Simulation summary

| compound | space group | theory | net magnetic moment μ [Bohr magnetons per atom] |
|---|---|---|---|
| Ba2Hf2Ge3O12 | I4_1/acd, No. 142 | r²SCAN | 0.00 |
| Nb9AuIn | R3m | GGA-PBEsol | 0.00 |